Simulation summary

Compound; Symmetry; Case; Theory; Remark; Result
amorphous In-Ga-Zn oxide (In:Ga:Zn = 3:2:1); -; "O atom (neighbours Ga at 1.86 Å (which has 3 O), Zn at 1.98 Å (4 O), In at 2.21 Å (6 O), In at 2.23 Å (6 O); 3.27 Å from the defect) at an O vacancy (charge +1; the missing O was bonded to 3 In and 1 Ga; nearest metals Ga at 1.8 Å, In at 2.3 Å, In at 2.6 Å, In at 2.7 Å and In at 3.7 Å)"; r2SCAN meta-GGA; "a learned potential made the glass; this form is never the stable one in HSE06"; "net s spin on the atom (in its PAW sphere) 0.004 electrons; net p spin on the atom (in its PAW sphere) 0.034 electrons"
La-Cu-Pb compound LaCuPb; P63/mmc; -; r2SCAN meta-GGA; -; "lattice constant a 4.638 Å; lattice constant c 8.345 Å"
wurtzite ZnO(0001) surface, pre-fluorinated with 5.6 bridging F per nm², onto which 1.8 HF per nm² have been adsorbed; -; 1.08 nm² surface cell; r2SCAN+rVV10; "a rebuilt layer, which a real surface needn't reach; the polar slab has an unscreened field"; number of broken back bonds in the cell 6
elementary step *SiI3OC(CH3)(CHC(CH3)(O)) → *acac + *SiI3 over CoSi2(111) (Si-terminated); -; acac: acetylacetonate; rev-vdW-DF2; "this method missed its lab check; a lower, chelated state may have been missed; only an estimate, as no saddle converged"; activation barrier from the adsorbed reactant 0.59 eV
CH3NCH/NiSi2(111) (Si-terminated); -; -; rev-vdW-DF2; -; "shortest bond from adsorbate C to surface Si 1.93 Å; shortest bond from adsorbate C to surface Ni 2.06 Å; shortest bond from adsorbate N to surface Si 1.78 Å; longest C-H bond length within the adsorbate 1.11 Å; longest C-N bond length within the adsorbate 1.45 Å"
the reaction NH2N* → NHN* + H* on Ru(10-11); -; -; harmonic transition-state theory on optB88-vdW//rev-vdW-DF2; the same calculation in rev-vdW-DF2 missed its lab check on barriers; "log10 of the forward rate constant in s⁻¹ (200 °C) 5.0; log10 of the forward rate constant in s⁻¹ (300 °C) 6.2; log10 of the forward rate constant in s⁻¹ (400 °C) 7.0; log10 of the backward rate constant in s⁻¹ (300 °C, per site at unit coverages) 0.5"
Sb on In's site beside a vacancy of Se in free-standing monolayer InSe; -; -; r2SCAN+rVV10; such values missed their lab check; "transition level above valence band (+2/+1) 0.05 eV; transition level below conduction band (+2/+1) 2.03 eV; transition level relative to the vacuum level (+2/+1) -6.22 eV; transition level above valence band (+1/0) 0.49 eV; transition level below conduction band (+1/0) 1.58 eV; transition level relative to the vacuum level (+1/0) -5.78 eV"
tantalum; Im-3m; [1-11] step on the (110) surface, no reconstruction, monolayer-high; r2SCAN+rVV10 on rescaled PBEsol geometries; "not checked against measurements; run without spin, though a magnetic state lies lower; not resolved from the numerical error"; step-step repulsion coefficient A (in an energy per length of A/w² for terraces of width w) 449 meV Å
wurtzite Al0.75Sc0.25N with Ga on 8.33% of the cation sites; -; (0001) film at -3% biaxial strain, one quasi-random Al32Sc12Ga4N48 cell; DFT (PBEsol); not checked against measurements; longitudinal sound speed along c at open circuit 9.43 km/s
O dopant in an asymmetrical Σ9 [1-10] (111)/(-1-15) tilt grain boundary of FCC Cu; -; solute at its minimum-energy site, area per solute 1.00 nm²; r2SCAN meta-GGA; -; "shortest O-Cu distance from the solute 1.94 Å; Bader charge of the O solute -1.12 e; Voronoi volume of the O solute 9.1 Å³"
Mn substituting for Al at the Σ5 (210)[001] symmetric tilt grain boundary in L12 Al3Sc; -; solute coverage 2.68 atoms/nm²; PBEsol + Landauer transport; "the same calculation in r2SCAN missed its lab check on pure metals' clean boundaries; what a magnetic solute adds depends strongly on the functional; may not be converged"; "specific resistance of one spin channel alone (spin up) 5.12 fΩ m²; specific resistance of one spin channel alone (spin down) 4.04 fΩ m²"
unimolecular gas-phase decomposition of TiF4(CO) to TiF4 + CO; -; -; ωB97M-V//ωB97X-D3(BJ); not checked against measurements; bond dissociation energy at 0 K 0.12 eV
gas-phase reaction Li(iPrCp) → Li + iPrCp; -; -; a collision-limit estimate on PBE0-D3(BJ); not checked against measurements; "log10 of an upper bound on the high-pressure rate constant in s⁻¹ (200 °C) -19.4; log10 of an upper bound on the high-pressure rate constant in s⁻¹ (300 °C) -13.0; log10 of an upper bound on the high-pressure rate constant in s⁻¹ (400 °C) -8.5"
gas-phase Fe(CO)2⁺ production via e⁻ + Fe(CO)3 → Fe(CO)2⁺ + CO + 2e⁻; -; -; CCSD(T)//ωB97X-D3(BJ); "not checked against measurements; a large triples correction; spin-contaminated"; thermochemical threshold energy at 0 K 8.01 eV
dissociation of [In(C6H6O7)(H2O)4]⁺ into [In(C6H5O7)(H2O)3], H2O and H⁺ in water; -; ligand, in any protonation state: citrate; r2SCAN-D4/SMD//B3LYP-D4 with no outer waters and a literature proton hydration energy; "the same calculation in ωB97M-V/SMD missed its lab check; the method's mean absolute error on like measurements is 4.0 log units"; pKa at 25 °C -2.8
non-crystalline In–Ga–Zn oxide with [In]:[Ga]:[Zn] = 2:1:1; -; "O atom (bonded to 2 In and 1 Ga; 3.12 Å from the defect) at an O vacancy (charge 0; the missing O was bonded to 3 In and 1 Ga; nearest metals In at 1.8 Å, Ga at 1.9 Å, In at 2.6 Å, In at 3.4 Å and In at 3.6 Å)"; LAK on r2SCAN geometries; "such values missed their lab check; a learned potential made the glass"; quadrupole coupling C_Q of ¹⁷O 4.16 MHz